Calculated properties

r2SCAN gives an O atom (bonded to 2 In and 1 Zn at 1.92 to 2.12 Å) in amorphous InGaZnO4 (defect-free, quenched sample 4) (remark: such values missed their lab check; a learned potential made the glass) a quadrupole coupling C_Q of ¹⁷O of 4.93 MHz and a field-gradient asymmetry η of 0.53.

LAK on r²SCAN geometries predicts that an O atom (bonded to 1 In and 2 Ga; 2.50 Å from the defect) at interstitial H (charge +1; as a hydroxyl; nearest metals Ga at 2.4 Å, In at 2.5 Å, Ga at 2.5 Å, In at 2.5 Å and In at 2.6 Å) in amorphous In-Ga oxide (In:Ga = 3:1) (remark: such values missed their lab check; a learned potential made the glass; the structure isn't a minimum in HSE06) has a quadrupole coupling C_Q of ¹⁷O of 4.75 MHz.